Calculated properties

rev-vdW-DF2 predicts that tetragonal tin(II) oxide (space group I4/m) (+2.4% biaxial strain parallel to (100)) has a harmonic average of the effective mass of holes over crystal directions of 1.109 m_0, an E_strain of 3.097 meV atom⁻¹ and a mean biaxial stress (tension positive) of 1.012 GPa.